Computed values

## HfO2 (space group Pca21), Y on Hf's site next to a vacancy of O, charge 0, spin 1/2, on the O site with 3 Hf at a mean 2.10 Å, about C1 symmetry, nucleus: Y with 7 O at 2.21 to 3.01 Å, part of the defect, 3.79 Å from the atom with the most spin
HSE06 results
remark: the electron may be partly the host's own
net spin on the atom (in its Voronoi cell): 0.205 electrons
net s spin on the atom (in its PAW sphere): 0.015 electrons
net p spin on the atom (in its PAW sphere): 0.045 electrons
net d spin on the atom (in its PAW sphere): 0.058 electrons
net f spin on the atom (in its PAW sphere): 0.003 electrons

## 4H-SiC (space group P63mc), Mg on Si's site next to interstitial O, 4H polytype, charge -1, spin 1/2, on the quasi-cubic site of Si, about Cs symmetry, nucleus: Si with 4 C at 1.85 to 1.89 Å, 4.46 Å from the atom with the most spin, mean of 2 alike
HSE06 results
net spin on the atom (in its Voronoi cell): 0.008 electrons
net s spin on the atom (in its PAW sphere): 0.001 electrons
net p spin on the atom (in its PAW sphere): 0.004 electrons
net d spin on the atom (in its PAW sphere): 0.001 electrons